Task: estimate the LDA result for a neutral lithium interstitial defect in Ge2SiN4 (I-42d, tetragonal) (28-atom supercell, elemental reference states) (remark: doubtful: it includes the strain energy of another functional's geometry).
Answer: formation enthalpy 2.5 eV